Computed values

PBEsol run on TlInSb4 [P6/mmm, hexagonal], neutral Sb-on-Tl antisite, 36-atom cell finished: near-Fermi-level density of states (DOS, window half-width ≈ 0.4 eV) = 0.521 states/eV per atom
PBEsol run on NbMo2Si6 [C222, orthorhombic] finished: near-Fermi-level density of states (DOS, window half-width ≈ 0.4 eV) = 0.271 states/eV per atom
r²SCAN run on Ti3Mo2Si3 [Amm2], neutral Ti vacancy (8-fold site), 32-atom cell finished: near-Fermi-level density of states (DOS, window half-width ≈ 0.4 eV) = 0.695 states/eV per atom
HISS run on CaYIn6 [P4/mmm, tetragonal] finished: near-Fermi-level density of states (DOS, window half-width ≈ 0.4 eV) = 0.385 states/eV per atom